First-principles data

NiAl2O4 [I41/amd], Bi substituting for Ni, 1 in 4
functional: r²SCAN
remark: doubtful: it includes the strain energy of another functional's geometry
substitution energy E_sub: 1.07 eV

Ca2Ir3RhP4 [No. 21], tellurium at the phosphorus position (site 1 of 3), substitution level 1/12
functional: LDA
remark: doubtful: it includes the strain energy of another functional's geometry
substitution energy E_sub: 2.71 eV

CuAlSTe [No. 24], cadmium at the aluminum position, substitution level 1/8
functional: vdW-DF-cx
remark: doubtful: it includes the strain energy of another functional's geometry
substitution energy E_sub: 1.12 eV

Sr4GaSi3 [Pmm2], Al substituting for Si (site 1 of 3), 1 in 12
functional: SG4
remark: doubtful: it includes the strain energy of another functional's geometry
substitution energy E_sub: 0.62 eV